Calculated properties

At the r2SCAN+rVV10 level, Mo substituting for Si at the coincidence interface of Si-terminated CoSi2(111) with two sheets of graphene (one solute atom per 1.10 nm², matched at 3:7 surface cells, rotated by 10.9°, graphene strained by 0.1% and 0.1%) (remark: the same calculation in r2SCAN missed its lab check; an idealized interface, with no sites tried inside the graphene) shows a Rice-Wang change in work of separation per solute atom, solute on the CoSi2 fracture surface (negative if embrittling) of 0.02 eV and a change in work of separation per unit area, solute on the CoSi2 fracture surface of 0.00 J/m².
At the HSE06 level, the scandium-lutetium pair (Sc_Hf–Lu_Hf) in monoclinic HfO2 (P21/c) (charge -1, spin 1/2, about C1 symmetry, nucleus: O with 1 Sc at 2.10 Å, 1 Hf at 2.20 Å and 1 Lu at 2.24 Å, with the most spin) (remark: this charge is never the stable one) shows a principal component of A(¹⁷O) with the smallest absolute value of 80.9 MHz, a ¹⁷O principal hyperfine coupling constant (middle by magnitude) of 81.8 MHz, a ¹⁷O A-tensor eigenvalue of largest magnitude of -291 MHz and a core spin-polarisation contribution to A_iso(¹⁷O) of 105 MHz.
At the r2SCAN level, an additional B atom in a-Ti42Si8N50 (in one cell, at the most stable site, with nearby atoms N 1.43, N 1.46, Si 2.06, Ti 2.39, Ti 2.76 Å away, without zero-point energy) (remark: not checked against measurements; a most stable site has a host atom moved to another place, and a lower one may have been missed; a learned potential made the glass) shows a solution energy at the most stable site per atom, relative to α-rhombohedral B of -0.72 eV.
At the r2SCAN on HSE06 geometries level, the vacancy-chlorine pair (Vac_O–Cl_O) in baddeleyite (ZrO2) (charge 0, spin 1/2, on the O site with 3 Zr at a mean 2.09 Å and the O site with 3 Zr at a mean 2.09 Å, about C1 symmetry, nucleus: O with 4 Zr at 2.14 to 2.27 Å, 3.78 Å from the atom with the most spin) (remark: in a test radical the isotropic part was over 25% off the all-electron value) shows an isotropic part of the ¹⁷O hyperfine tensor of -3.55 MHz and an anisotropic ¹⁷O hyperfine coupling constant b (A∥ = a + 2b) of -2.45 MHz.
At the r2SCAN+rVV10 level, the etch step (*N)2(*NH)SiF + HCl(g) → (*N)(*NH)SiClF + *NH (HCl breaking the Si-N back bond (to *N)) on amorphous Si3N4 surface with 4.3 F/nm² and 4.3 NH/nm² (at the Si that starts bonded to F at 1.59, N at 1.69, N at 1.80 and N at 1.84 Å, whose 1.80 Å bond breaks, 1.16 nm² cell) (remark: not checked against measurements; a ligand bridges two atoms, which the equation doesn't show; its edge-sharing tetrahedra may be unusually reactive; one patch of a glass that a learned potential made; one site of one small amorphous model; the surface is metastable, as it has a lower form) shows a reaction energy from separated reactants to product of 0.15 eV.
According to r2SCAN, an O atom (bonded to 3 In and 1 Zn; 2.84 Å from the defect) at interstitial H (charge -1; as H on metal; nearest metals In at 1.9 Å, In at 2.0 Å, Zn at 2.9 Å, In at 3.1 Å and In at 3.1 Å) in amorphous In-Zn oxide (In:Zn = 2:1) (remark: not checked against measurements; a learned potential made the glass; usually not the lowest form at this charge; without the cell's charged background, about 0.2 eV higher per unit of positive charge; with the core hole its sign may differ) has an initial-state O 1s binding energy relative to the average for oxygen in the defect-free film of 0.21 eV and an initial-state O 1s core-level shift (CLS) from the same atom's binding energy in the pristine structure of 0.13 eV.
According to PBEsol, hydrogen diffusion along the CSL heterointerface of Mo(110) and Ta-terminated TaN(0001) in the WC structure (matched at 15:14 surface cells, rotated by 0.4°, TaN strained by 1.4% and -0.7%) (remark: the same calculation in r2SCAN missed its lab check; an idealized interface) has a segregation energy relative to the most stable site in bulk Mo (negative = favourable) of -0.85 eV.
According to ωB97X-D3(BJ), the product complex of the gas-phase protolysis Rh(EtCp)(chd) + HBr → Rh(chd)Br + EtCpH (singlet; EtCpH: 1-ethylcyclopentadiene, chd: 1,3-cyclohexadiene) has a H-C bond distance (bond that forms during the reaction) of 1.10 angstrom and a Mayer bond order (MBO) of the H–C bond created during the reaction of 0.93.
According to r2SCAN+rVV10, the etch step (*O)3Si(CH3) + HF(g) + NH3(g) → (*O)2SiF(CH3) + *OH + NH3(g) (HF breaking the Si-O back bond, with NH3 as the proton's relay) on α-cristobalite SiO2(101) with 4.9 × 10¹⁴ Si-CH3 cm⁻² (1.63 nm² cell) has a calculated pre-reaction bandgap of the thin slab with surface states of 6.68 eV and a calculated thin-slab band gap including surface states after the reaction step and removal of any gaseous product of 6.69 eV.
According to RPBE, a single Ti adatom at an A step (with a square microfacet) of Ir(111) (remark: the same calculation in r2SCAN+rVV10 missed its lab check on barriers) has an energy barrier for adatom hops across the upper terrace of 0.393 eV, an E_a for hopping along the step foot of 0.690 eV, a step-descent barrier by hopping, from the upper step edge of 0.693 eV, an additional step-edge barrier for hopping down, taken as descent saddle energy minus terrace saddle energy of 0.437 eV, a step-edge exchange barrier for downward transport, referenced to the adatom at the upper edge of 0.762 eV and an Ehrlich–Schwoebel barrier for exchange (step-descent saddle energy minus terrace saddle energy) of 0.506 eV.
At the r2SCAN level, an O atom (bonded to 2 In and 1 Ga; to 2 In and 2 Ga without the defect; 3.59 Å from the defect) at interstitial H (charge -1; as a hydroxyl; nearest metals Ga at 2.4 Å, In at 2.6 Å, In at 2.7 Å, In at 2.8 Å and In at 2.9 Å) in amorphous indium gallium oxide with an atomic In:Ga ratio of 3:1 (remark: not checked against measurements; a learned potential made the glass; metals trap two of the electrons, and in HSE06 such forms are almost never as stable as charge +1; includes a lasting rearrangement of the glass; without the cell's charged background, about 0.2 eV higher per unit of positive charge; with the core hole its sign may differ) shows an initial-state O 1s binding energy relative to the average for oxygen in the defect-free film of -0.14 eV and an initial-state O 1s core-level shift (CLS) from the same atom's binding energy in the pristine structure of 0.25 eV.
At the r2SCAN level, an extra gold atom in CH2-bridged organosilicate glass (SiCOH) with a CH2 bridge fraction of 0.25 (charge 0, mean over cells' lowest sites) (remark: not checked against measurements; the glass is a bond-switching model) shows a solution energy relative to bulk Au of 2.94 eV and a solution energy (atomic Au reference) of -0.49 eV.
At the HSE06 on r2SCAN geometries level, 4H-SiC (space group P6₃mc) in which Be replaces 2.78% of the C atoms (1.3×10²¹ cm⁻³) (periodic array of neutral dopants, site beside 4 Si (quasi-cubic), at the undoped r2SCAN lattice, site symmetry 3m, no spin-orbit coupling) (remark: not checked against measurements; another form is close in energy, and other methods may prefer it; the valence band edge is ill-defined) shows a calculated lowest majority-spin in-gap impurity band centre, E − E_VBM of 0.05 eV, a calculated bottom of the lowest majority-spin dopant-induced band in the gap, with respect to the VBM of 0.03 eV, a calculated maximum energy of the lowest majority-spin defect band in the gap above the valence band edge of 0.33 eV, a filling fraction of the lowest in-gap impurity band in the majority spin channel of 100 %, a localisation on the Be atom of the lowest majority-spin in-gap impurity band of 25 % and a Be-neighbor fraction of the lowest majority-spin IB in the gap of 29 %.
According to r2SCAN, an In atom (bonded to 6 O at 2.04 to 2.47 Å) in amorphous indium gallium oxide with an atomic In:Ga ratio of 2:1 (defect-free, quenched sample 6) (remark: such values missed their lab check, which had only other elements; a learned potential made the glass) has a ¹¹⁵In NQCC (C_Q) of 415 MHz and an EFG tensor asymmetry of 0.68.
At the G0W0@ωB97X-D3(BJ)//ωB97X-D3(BJ) level, gaseous SiMe3(NHSiMe3) (name: hexamethyldisilazane (HMDS)) shows a binding energy of the occupied level numbered 7 from the HOMO, degenerate sets counted once of 14.3 eV, a binding energy of the occupied level numbered 8 from the HOMO, degenerate sets counted once of 14.5 eV, a binding energy of the occupied level numbered 9 from the HOMO, degenerate sets counted once of 14.8 eV, a binding energy of the occupied level numbered 10 from the HOMO, degenerate sets counted once of 16.4 eV and a binding energy of the occupied level numbered 11 from the HOMO, degenerate sets counted once of 16.4 eV.
According to LAK on r2SCAN geometries, an O atom (bonded to 2 Ga and 1 Zn; 2.87 Å from the defect) at an O vacancy with one H 2.6 Å away (charge -1; as H on metal; the missing O was bonded to 1 Ga and 3 Zn; the metals nearest to the vacant site are Ga at 1.5 Å, Zn at 1.7 Å, Zn at 1.8 Å, Zn at 3.0 Å and Ga at 3.3 Å) in amorphous In-Ga-Zn oxide (In:Ga:Zn = 1:3:2) (remark: such values missed their lab check; a learned potential made the glass; metals trap two of the electrons, and in HSE06 such forms are almost never as stable as charge +1) has a nuclear quadrupole coupling constant C_Q of ¹⁷O of -3.83 MHz.
At the r2SCAN ΔSCF on r2SCAN+rVV10 geometries level, an N atom (in C12H29N3Ta; bonded to 2 C and Ta) of the adsorbed product of the step O-H* + Ta(NtBu)(NEt2)3 → O-Ta(NtBu)(NEt2)2* + HNEt2 on a-InGaZnO4 with OH coverage of 6.9 nm⁻² (coverage 0.86 per nm²) (remark: its lab check passed, but had no case like this; one small patch, and a learned potential made the glass; the surface is metastable, as it has a lower form; the product may have lower forms) shows a N 1s binding energy (referenced to the vacuum level of the adsorbate-free surface, calibrated to one measured line) of 402.23 eV.
According to HSE06, an indium-vacancy complex (Vac_Ge–In_Ge) in Ge-I (at the measured lattice, charge 0, spin 1/2, about C2h symmetry, nucleus: Ge with 3 Ge at 2.45 to 2.49 Å and 1 In at 2.90 Å, 3.8 Å from the atom with the most spin, mean of 4 alike) (remark: probably depends on the cell's size; sensitive to the k-mesh) has an atomic spin population (Voronoi partitioning) of 0.033 electrons, a s-projected spin magnetization within the atom's PAW sphere of 0.004 electrons and a local p-channel spin population (PAW-sphere projection) of 0.017 electrons.
At the ωB97X-D3(BJ) level, the transition state of the gas-phase ligand exchange Ir(Me-amd)(CO)2 + AlH3 → IrH(CO)2 + AlH2(Me-amd) (singlet path, step 1 of 2; Me-amd: N,N'-dimethylacetamidinate) shows an Al-N bond distance (bond that forms during the reaction) of 1.98 angstrom and a Mayer bond order (MBO) of the Al–N bond created during the reaction of 0.56.
At the r2SCAN+rVV10 level, tantalum in an interstitial position (Ta_i) in rhombohedral Bi2Te3 (R-3m) (remark: the spin is unsure; a lower state may be missing) shows a number of unpaired spins in charge state +5 of 0.0, a number of unpaired spins in charge state +4 of 1, a number of unpaired spins in charge state +3 of 2, a number of unpaired spins in charge state +1 of 2, a Ta local moment for q = +4 (PAW sphere) of 0.59 Bohr magnetons and a Ta local moment for q = +3 (PAW sphere) of 1.07 Bohr magnetons.
According to r2SCAN+rVV10, Hf0.5Zr0.5O2 with the monoclinic P21/c structure, Mg acceptors on 6.25% of the cation sublattice, O-site vacancies (3.12%) providing charge compensation (clamped to the polar phase's (111) plane at -2% biaxial strain, in its own lowest orientation, one quasi-random Hf15Zr15Mg2O62 cell) (remark: not checked against measurements; the monoclinic phase is strongly distorted) has a mean static relative permittivity at constant strain of 21.7, a static permittivity normal to the film at fixed strain, with its long axis at about 55° to the film's normal, its twofold axis at about 55° to the film's normal and the normal within its acute angle of 21.1, an ε_∞ (mean) of 4.62, a lowest principal low-frequency permittivity at constant strain, electronic plus ionic of 16.9, an intermediate principal component of the static permittivity tensor (clamped) of 21.1 and a largest principal static dielectric constant at fixed strain of 27.0.
At the RPBE//r2SCAN+rVV10 level, the etch step F2(g) → F (on a further Si) + F (on its neighbour Si and a further Si), with the surface's Si-Si parted (the first reaction of F2 near the Si-Si back bond of (*Si)3SiF) on Si(111) with one F bonded to every outermost Si atom (1.15 nm² cell) (remark: r2SCAN+rVV10 missed its lab check on barriers; a structure isn't fully relaxed; another bond may react more easily) shows a transition state energy with respect to the separated reactants of 0.55 eV.
According to DD-PBE0 on HSE06 geometries, the silicon-oxygen pair (Si_As–O_As) in zincblende GaAs (charge -1, spin 1/2, about C1 symmetry, nucleus: O with 3 Ga at 1.98 to 2.04 Å, part of the defect, 3.05 Å from the atom with the most spin) (remark: this charge is never the stable one) has an isotropic part of the ¹⁷O hyperfine tensor of -126 MHz, an anisotropic ¹⁷O hyperfine coupling constant b (A∥ = a + 2b) of -5.82 MHz, a ¹⁷O quadrupolar coupling constant C_Q of 6.64 MHz and an atomic spin population (Voronoi partitioning) of 0.081 electrons.
At the r2SCAN level, an O atom (bonded to 2 Ga and 1 Zn; 3.36 Å from the defect) at interstitial H (charge -1; as a hydroxyl; nearest metals Ga at 2.4 Å, Ga at 2.5 Å, Ga at 2.6 Å, Ga at 2.6 Å and Ga at 2.9 Å) in amorphous gallium zinc oxide with an atomic Ga:Zn ratio of 5:1 (remark: such values missed their lab check; a learned potential made the glass; metals trap two of the electrons; includes a lasting rearrangement of the glass) shows a nuclear quadrupole coupling constant C_Q of ¹⁷O of 4.89 MHz and an EFG tensor asymmetry of 0.73.